Computed values

Crystal	Case	Theory	Remark	Result
a Ge vacancy near the interface of SiO2 on Si0.5Ge0.5(001) strained to Si	6.4 Å into the Si0.5Ge0.5 from interface 1, at a site bonded to 2 Ge + 2 Si	TASK	one site in one model; a nearby site is lower; a lower state of another sort isn't counted; the same calculation in HSE06 missed its lab check	defect transition level (0/-1) above EV of Si0.5Ge0.5 0.09 eV; defect transition level (-1/-2) above EV of Si0.5Ge0.5 0.43 eV
Si vacancy with added H near the interface of pseudomorphic Si0.5Ge0.5 on Si(001)	3.4 angstroms inside the silicon from interface 1	DFT-r2SCAN	one site in one model; the same calculation in HSE06 missed its lab check	defect transition level (0/-1) above EV of Si0.5Ge0.5 0.09 eV